Simulation summary

With DFT-PBEsol, we obtain for a RaS2(010) slab (C2/c, no. 15) (9.6 Å film) an electron affinity χ of 2.64 eV.

With SOGGA, we obtain for a Rh2NiGe(110) slab (Fm-3m, no. 225) (8.3 Å film) a work function Φ of 4.86 eV.

With DFT-HSE06, we obtain for a FeCoPt2(100) slab (I4/mmm, no. 139) (5.7 Å film) a work function Φ of 4.85 eV.

With HSE06+D3, we obtain for VOF3 (Cmc21) a calculated lowest direct band-gap energy E_dir of 5.513 eV.

With DFT-r2SCAN, we obtain for a distrontium cerium oxide(100) slab (Pbam, no. 55) (15.2 Å film) a γ_surf of 1.21 J/m^2.

With r²SCAN+rVV10+SOC, we obtain for neutral Pt(Rh) in Mo2RhPt (P4/mmm, no. 123) (32-atom cell, from the pure elements) a formation enthalpy of -0.08 eV.

Calculations on neutral Ba(i) in Ba6HfO8 (Fm-3m, no. 225) (30-atom cell, from the pure elements) with MACE-MPA-0+D3(BJ) (machine-learned potential) yield a formation enthalpy of 0.18 eV.

Calculations on a CaAg2SnS4(100) slab (I-42m, no. 121) (9.2 Å film) with DFT-r2SCAN yield a γ_surf of 0.68 J/m^2.

Calculations on a neutral Au vacancy (11-fold site) in Au4Ag7 (P-6m2) (33-atom cell, Au-rich) with r²SCAN+SOC (remark: doubtful: it includes the strain energy of another functional's geometry) yield a formation enthalpy of 0.68 eV.

With mBEEF, we obtain for a ZrVGe(001) slab (I4/mmm, no. 139) (7.2 Å film) a calculated electronic band gap of 0.00 eV.

Measurements on NpAs (NaCl type, Fm-3m) find an ordered moment of 2.5 μB (single crystal, for Np, field-induced ferromagnetic state at 50 kOe, neutron diffraction). With LDA+SOC, we obtain for CsCl-type neptunium monoarsenide (Pm-3m, no. 221) a density of states within about 0.4 eV of the Fermi energy of 2.467 states/eV per atom, a largest on-site spin moment of 3.213 Bohr magnetons and a max. abs. orbital moment on a single atom of 2.613 Bohr magnetons.

Calculations on LuScNb2O8 (P2, no. 3) with DFT-PBEsol yield a m_e* of 1.98 m_0.